Simulation summary

Task: estimate the r2SCAN result for Pt3 Si8 Ta5 [Pm, No. 6].
Answer: average Ta-site bond length (first coordination sphere) 2.876 Å

Q: What does PBEsol give for Ta6CP5 [P2/m]?
A: The average Ta-site bond length (first coordination sphere) is 2.414 Å.